First-principles data

We ran r2SCAN ΔSCF on r2SCAN+rVV10 geometries on a surface Ta atom (bonded to 10 Ta, and to Cl of the adsorbate; level with the adsorbate-free surface's top heavy atom) beside reacted ClF3 (split into Cl (on Ta) and 3 × F (on Ta)) on adsorbate-free Ta(110) (θ = 0.81 nm⁻²) (remark: its lab check passed, but had no case like this; other products may be lower) and found that its core-level Ta 4f7/2 binding energy (from the Fermi level, calibrated to one measured line) is 22.10 eV, its core-level Ta 4f7/2 binding-energy shift (relative to the substrate's own line) is 0.53 eV, its initial-state part of the Ta 4f7/2 shift (relative to the substrate's own line) is 0.62 eV and its final-state (screening) part of the Ta 4f7/2 shift (relative to the substrate's own line) is -0.09 eV.